Q: What does ωB97M(2)//PBE0-D3(BJ) give for the gas-phase reaction Si(OMe)3(OiPr) → Si(OH)(OMe)3 + propene (remark: not checked against measurements)?
A: The activation enthalpy at 298 K (one step) is 249.4 kJ/mol.

Task: estimate the PW6B95-D3(BJ)//ωB97X-D3(BJ) result for the gas-phase silylation Ni(tmeda)Cl2 + Si2H6 → Ni(tmeda)(SiH3)Cl + SiH3Cl (tmeda: tetramethylethylenediamine) (remark: not checked against measurements).
Answer: activation enthalpy at 298 K (from separated reactants, singlet path) 95.9 kJ/mol